First-principles data

amorphous ternary oxide containing gallium and zinc in a mole ratio of 1 to 2, O atom (bonded to 1 Ga and 2 Zn; to 1 Ga and 3 Zn without the defect; 2.66 Å from the defect) at an O vacancy (charge +2; the missing O was bonded to 4 Zn; nearest metals Zn at 2.4 Å, Zn at 2.5 Å, Zn at 2.7 Å, Zn at 2.8 Å and Zn at 3.2 Å) / HSE06 on r²SCAN geometries (remark: such values missed their lab check; a learned potential made the glass) / ¹⁷O NMR quadrupolar coupling parameter C_Q: 5.68 MHz
hydroxylated rutile SnO2(110), with 4.7 terminal OH and 4.7 bridging OH per nm², O atom (in CH4InO; bonded to H and In; accepting 2 H bonds from O) of the adsorbed product of the step O-InMe2* + H2O → O-InMe(OH)* + CH4 (earlier: InMe3 binds at O-H and loses Me as CH4), coverage 0.78 per nm² / r²SCAN ΔSCF on r²SCAN+rVV10 geometries (remark: not checked against measurements; the product may have lower forms) / O 1s core-level shift with respect to O bound to 2 H atoms in gaseous H2O: -2.56 eV / O 1s BE shift, initial-state part (reference: O bonded to 2 H in gas-phase H2O): 0.46 eV / O 1s BE shift due to final-state effects, referenced to O with 2 bonded H neighbors in H2O vapor: -3.02 eV
w-AlN, ruthenium incorporated on the aluminum sublattice (Ru_Al), charge -1, spin 1, about C3v symmetry, nucleus: N with 4 Al at 1.86 to 1.89 Å, 4.8 Å from the atom with the most spin, mean of 6 alike / r²SCAN on HSE06 geometries (remark: the ground state is unsure; in a test radical the isotropic part was over 25% off the all-electron value) / ¹⁴N Fermi contact hyperfine constant: 1.43 MHz / nitrogen-14 anisotropic hyperfine parameter (A∥ − a)/2: 0.22 MHz
ZB InP, missing phosphorus atom complexed with selenium incorporated on the phosphorus sublattice (V_P–Se_P), charge +1, spin 1/2, about C1 symmetry, nucleus: Se with 4 In at 2.67 to 3.10 Å, part of the defect, 6.17 Å from the atom with the most spin / HSE06 (remark: this charge is never the stable one) / integrated spin magnetization in the atom's Voronoi volume: 0.017 electrons / s-projected spin magnetization within the atom's PAW sphere: 0.004 electrons / p-orbital spin population in the atom's PAW sphere: 0.005 electrons
8-formula-unit SrTiO3 perovskite supercell with 3 Nd substituted for Sr and 3 Al for Ti, one quasi-random cell, stress-free, space group P1, pseudocubic axes a ≤ b ≤ c / LDA (remark: not checked against measurements; the cell is polar, so this may be a frozen ferroelectric's response; omits the quantum motion that keeps real SrTiO3 non-polar; includes local shifts around the defects) / ionic polarization calculated from formal charges: 2.7 μC/cm²
TiHCl3 + SiH4 → TiH2Cl2 + SiH3Cl (gas-phase ligand exchange) / ωB97X-D3(BJ) / d(Ti–H) of the new bond in the first product: 1.67 Å / Mayer bond order of the new Ti-H bond in the first product: 0.97 / q_Hirshfeld(Ti) in product 1: 0.48 e / interatomic distance R(Si-Cl) of the newly created bond in the second product: 2.05 Å / Si-Cl Mayer BO (bond formed, product 2): 1.13 / Hirshfeld atomic charge of Si in the second reaction product: 0.34 e
amorphous Ga-Zn oxide (Ga:Zn = 1:1), O atom (bonded to 2 Ga and 2 Zn; to 2 Ga and 1 Zn without the defect; 3.65 Å from the defect) at an O vacancy (charge +2; the missing O was bonded to 1 Ga and 3 Zn; nearest metals Ga at 2.2 Å, Zn at 2.7 Å, Zn at 2.8 Å, Zn at 2.8 Å and Zn at 3.1 Å) / HSE06 on r²SCAN geometries (remark: such values missed their lab check; a learned potential made the glass; includes a lasting rearrangement of the glass) / ¹⁷O NMR quadrupolar coupling parameter C_Q: 2.55 MHz
unsupported 6-cation-layer (111) slab cleaved from ferroelectric o-Hf0.5Zr0.5O2 (Pca21), polar axis c, Hf and Zr in alternate planes, with 1 × (OH⁻ added on the positive face and H⁺ added on the negative face), doped with 1 La for Hf and 1 interstitial H per 45 Å² cell, dopants in the outermost cation layer at the polarization's negative face / r²SCAN on r²SCAN+rVV10 geometries (remark: the same calculation in r2SCAN+rVV10 missed its lab check) / La segregation energy with respect to the middle of the slab (negative values favour segregation): -2.291 eV per La
a-SiO2 surface at a coverage of 4.1 F nm⁻², etch step (*O)SiF3 + ClF3(g) → *OClF2 + SiF4(g) (ClF3 breaking the last Si-O back bond; once the site has reacted with 2 HF), at the Si that starts bonded to F at 1.56, F at 1.57, F at 1.57 and O at 1.60 Å, whose 1.60 Å bond breaks, 1.45 nm² cell / rev-vdW-DF2//r²SCAN+rVV10 (remark: r2SCAN+rVV10 missed its lab check on barriers; a lower path may exist; one patch of a glass that a learned potential made; one site of one small amorphous model; the surface is metastable, as it has a lower form) / E_act (adsorbed reactants → TS): 1.25 eV / transition-state energy relative to the separated reactants: 0.79 eV / backward activation energy Ea,b (adsorbed products as reference): 0.75 eV
gaseous Zr(NEtMe)4, name: tetrakis(ethylmethylamido)zirconium (TEMAZ) / G0W0@ωB97X-D3(BJ)//ωB97X-D3(BJ) (remark: not checked against measurements) / electron binding energy of occupied level 1, numbered downward from the highest with degenerate levels taken together: 7.6 eV / electron binding energy of occupied level 2, numbered downward from the highest with degenerate levels taken together: 8.2 eV / electron binding energy of occupied level 3, numbered downward from the highest with degenerate levels taken together: 10.5 eV / electron binding energy of occupied level 4, numbered downward from the highest with degenerate levels taken together: 10.8 eV / electron binding energy of occupied level 5, numbered downward from the highest with degenerate levels taken together: 12.2 eV / electron binding energy of occupied level 6, numbered downward from the highest with degenerate levels taken together: 12.2 eV
(2×1)-reconstructed Si(100) surface with one Si–OH and one Si–H per dimer, all Si–OH on the same side of the row, C atom (bonded to 2 H, N and C; one of 4 alike) of intact adsorbed Hf(NEtMe)4, coverage 0.42 per nm² / r²SCAN ΔSCF on r²SCAN+rVV10 geometries (remark: its lab check passed, but had no case like this; the surface is metastable, as it has a lower form; at best metastable, as a reacted form is lower) / C 1s core-level binding energy (CLBE, from the surface's pre-adsorption vacuum level, aligned to one measured peak): 290.08 eV
wurtzite GaN [P6_3mc, no. 186], germanium incorporated on the gallium sublattice complexed with calcium incorporated on the gallium sublattice (Ge_Ga–Ca_Ga), charge +1, spin 1/2, about C1 symmetry, nucleus: Ga with 4 N at 1.92 to 1.96 Å, 1.96 Å from the atom with the most spin, the higher in isotropic coupling's size of 2 such / PBEsol on HSE06 geometries (remark: the isotropic part lacks core polarization) / Fermi contact term for ⁶⁹Ga: -56.0 MHz / anisotropic part (A∥ − a_iso)/2 of the ⁶⁹Ga hyperfine interaction: 2.34 MHz
decomposition of AlH(CH3)2* to Al(CH3)2* + H* on Al/Sc-terminated Al3Sc(111) preloaded with 3.0 (Cp)/nm², 2.03 nm² cell / optB88-vdW//rev-vdW-DF2 (remark: the same calculation in rev-vdW-DF2 missed its lab check on clean surfaces' barriers; the surface itself rearranges; may include a further rebuilding of the surface) / reaction barrier measured from the adsorbed reactant: 0.18 eV / reverse Ea relative to isolated adsorbed products: 0.33 eV / energy of the activated complex relative to the reactant in the gas phase: -1.24 eV
Ag [Fm-3m, no. 225], nitrogen interstitial at an edge dislocation with Burgers vector b = 1/2⟨110⟩, Burgers vector 1/2⟨110⟩, line along ⟨112⟩, glide plane (111), one defect per 9.9 Å of line / r²SCAN on PBEsol geometries (remark: this method missed its lab check) / defect–dislocation binding energy, positive for attraction: 0.32 eV
O/Rh(111) with 8.0 O atoms nm⁻² adsorbed on the originally clean surface, 0.75 nm² cell / r²SCAN+rVV10 (remark: r2SCAN+rVV10's magnetism here may be an artefact; this method missed its lab check on level shifts) / work function: 6.29 eV / work function shift with respect to the unmodified surface: 1.04 eV
missing oxygen atom with 2 added hydrogen atoms near the GaN(0001)/Al2O3 interface, 2.7 Å into the amorphous Al2O3 from interface 1, the Ga face, (0001), of GaN against Al2O3 / r²SCAN (remark: one site in one model; includes a wider rearrangement of the stack; a lower structure may be missing; not checked against measurements) / E_bind(2 H) referenced to free atoms, positive for binding, q = +2 for both initial and final states: 3.38 eV / energy released on binding 2 free H atoms, EF at mid-gap of GaN: 3.38 eV / energy gained on binding 2 isolated hydrogen atoms, Fermi level at the CBM of GaN: 4.75 eV